DFT results

[rev-vdW-DF2] SrMg₂Sn₂ (I4/mmm): ΔHf = -0.48 eV atom⁻¹
[GGA-PBEsol] β-tin, under uniaxial strain of +3% in the [110] direction, other dimensions fixed: calculated VBM–CBM gap = 0.00 eV; vs observed: unstrained Sn (I41/amd): band gap = 0 eV (a metal, no gap)